| crystal | symmetry | case | theory | minimum O-Si distance [angstrom] | distance from O to the nearest ideal V lattice site (vacant) [angstrom] |
|---|---|---|---|---|---|
| VSi2 | P6222 | O trapped at a vacancy of V, O next to 3 Si | r²SCAN | 1.74 | 1.24 |